With DFT-PBEsol, we obtain for MgYFe4 in F-43m, #216 a bulk modulus B0 of 106 GPa.

Calculations on MgAgInTe3 in Cm with optPBE-vdW (remark: doubtful: the gap is so narrow that the bands may be inverted) yield an electron band mass of 0.07 m0.

Calculations on BaLaZr2O5 in P4/mmm with DFT-PBEsol yield a near-Fermi-level density of states (DOS, window half-width ≈ 0.2 eV) of 0.254 states/eV per atom, a Hill shear modulus of 75.01 GPa, an E_VRH of 192.1 GPa, a C11 of 354.1 GPa, a C12 of 115.0 GPa and a C13 of 65.22 GPa.

With DD-r2SCANH, we obtain for Li2Na2ZrS3Se in P1, #1 a computed minimum direct energy gap of 4.488 eV.